Calculated properties

At the GGA-PBEsol level, the tin lead germanide SnPb<sub>3</sub>Ge<sub>4</sub> [I-42m] shows a ΔE<sub>f</sub> of 0.22 eV/atom.
According to r²SCAN, PbCdSnTe3 [Cm] (remark: doubtful: it includes the strain energy of another functional's geometry) has a ΔE<sub>f</sub> of -0.37 eV/atom.